DFT (PBEsol) gives V2MoCu (Fm-3m) a minimum optical phonon frequency ω_min at the Γ point (imaginary modes negative) of 179.6 cm-1. DFT (PBEsol) gives PbHg4Se2Te3 (R3m) a ΔH_f of -0.14 eV per atom. r2SCAN meta-GGA gives MnPd8 (I4/mmm) (remark: without LO-TO splitting) a maximum zone-center phonon frequency (no LO-TO splitting) of 203 cm-1. r2SCAN meta-GGA gives Nb2C (P-3m1) a D(E) averaged from about 0.4 eV below to about 0.4 eV above E_F of 0.403 states/eV per atom and a highest zone-center phonon frequency of the computed cell of 636.7 cm-1.